## In2Ga3P2Sb3 (Imm2)
r2SCAN results
formation energy referenced to the Imm2 phases of In₅P₂Sb₃ and Ga₅P₂Sb₃: -5.625 meV atom⁻¹